DFT results

* gas-phase reaction Ru(C2Me2)(CO)4 → Ru(C2Me2)(CO)3 + CO, C2Me2: 2-butyne: a collision-limit estimate on r2SCAN-D4//PBE0-D3(BJ) (remark: not checked against measurements) upper limit of log10 k∞ (k∞ in s⁻¹) at 200 °C 7.8, upper limit of log10 k∞ (k∞ in s⁻¹) at 300 °C 9.6, upper limit of log10 k∞ (k∞ in s⁻¹) at 400 °C 10.8
* gas-phase reaction SrF2 → SrF + F: a collision-limit estimate on ωB97M-V//PBE0-D3(BJ) (remark: not checked against measurements) upper limit of log10 k∞ (k∞ in s⁻¹) at 200 °C -47.6, upper limit of log10 k∞ (k∞ in s⁻¹) at 300 °C -36.5, upper limit of log10 k∞ (k∞ in s⁻¹) at 400 °C -28.7
* gas-phase reaction MgCp(NHMe) → MgCp + NHMe: a collision-limit estimate on PBE0-D3(BJ) (remark: not checked against measurements) upper limit of log10 k∞ (k∞ in s⁻¹) at 200 °C -14.1, upper limit of log10 k∞ (k∞ in s⁻¹) at 300 °C -8.5, upper limit of log10 k∞ (k∞ in s⁻¹) at 400 °C -4.6
* gas-phase reaction Zr(NHEt)(NMe2)3 → Zr(NMe2)3 + NHEt: a collision-limit estimate on ωB97M-V//PBE0-D3(BJ) (remark: not checked against measurements) upper limit of log10 k∞ (k∞ in s⁻¹) at 200 °C -24.2, upper limit of log10 k∞ (k∞ in s⁻¹) at 300 °C -16.6, upper limit of log10 k∞ (k∞ in s⁻¹) at 400 °C -11.3